formula, space group, system, functional, remark, formation energy [eV]
hexagonal Al₃IrTa₂, P6₃/mmc, "neutral Ir vacancy defect, 36-atom simulation cell, with respect to the elemental phases", HSE, doubtful: it includes the strain energy of another functional's geometry, 3.64
tetragonal Al₂Ru₃Ti, P4/mmm, "neutral Ti on the Al site, 24-atom simulation cell, with respect to the elemental phases", GGA-PBEsol, -, -0.49
monoclinic Au₅Ba₄Ge₃, Cm, "neutral Au on the Ge site (next to 2 Au and 1 Ge), 36-atom simulation cell, with respect to the elemental phases", HSE, doubtful: it includes the strain energy of another functional's geometry, 0.14
cubic AlNiCoNb, F-43m, "neutral Ni vacancy defect, 32-atom simulation cell, with respect to the elemental phases", HSE, doubtful: it includes the strain energy of another functional's geometry, 0.82
cubic PdPt₆Mg, Fm-3m, "neutral Pd on the Mg site, 32-atom simulation cell, with respect to the elemental phases", HSE, doubtful: it includes the strain energy of another functional's geometry, 2.86
CaPd2Sn, P63/mmc, "neutral Pd vacancy, 32-atom cell, from the pure elements", r2SCAN+rVV10, -, 1.12
monoclinic BiTeO₄, Cc, "neutral Bi on the Te site (6-fold site), 24-atom simulation cell, with respect to the elemental phases", MACE-MPA-0 (machine-learned potential), -, 1.78
cubic InZnRhZr, F-43m, "neutral Zn vacancy defect, 32-atom simulation cell, with respect to the elemental phases", AM05, doubtful: it includes the strain energy of another functional's geometry, 0.63
monoclinic BiNiLaBaO₆, Cm, "neutral Bi on the La site, 40-atom simulation cell, with respect to the elemental phases", r2SCAN+SOC, -, 6.78
tetragonal PtRhYSi₂, I-4m2, "neutral Si on the Rh site, 25-atom simulation cell, with respect to the elemental phases", GGA-PBEsol, -, 1.98
hexagonal RuY₃Ba, P6₃/mmc, "neutral Ru vacancy defect, 30-atom simulation cell, with respect to the elemental phases", r2SCAN+D3(BJ), doubtful: it includes the strain energy of another functional's geometry, 1.78
palladinite (palladium oxide), -, "neutral Pd vacancy defect, 32-atom supercell, O-rich conditions", GGA-PBEsol, -, -0.12